Calculated properties

Crystal & Case & Method & Remark & Segregation energy from a substitutional site in bulk CuAl2 (negative if bound) (most stable site) [eV] \\
\hline
Mn substituting for Cu at the coincidence interface of Al-terminated θ-CuAl2(001) with TiN(001) & one solute atom per 0.72 nm², matched at 1:4 surface cells, rotated by 0°, TiN strained by 0.3% and 0.3% & GGA-PBEsol & not checked against measurements; an idealized interface, with no sites tried inside the TiN & -0.53 \\